Simulation summary

formula, symmetry, system, theory, remark, isotropic hyperfine coupling constant of ¹⁷⁷Hf [MHz], ¹⁷⁷Hf anisotropic hyperfine parameter b (A∥ = a + 2b) [MHz]
o-hafnium dioxide, Pca2_1, "vacancy–carbon defect pair (Vac_O–C_O), charge -1, spin 1/2, on the O site with 3 Hf at a mean 2.10 Å and the O site with 4 Hf at a mean 2.18 Å, about C1 symmetry, nucleus: Hf with 5 O at 2.09 to 2.22 Å and 1 C at 2.10 Å, 3.91 Å from the atom with the most spin", r2SCAN on HSE06 geometries, "hardly checked against measurements for such a metal; this charge is never the stable one; the electron may be partly the host's own; the orbital term is left out, and may be large; the isotropic part lacks core polarization", 26.7, 5.14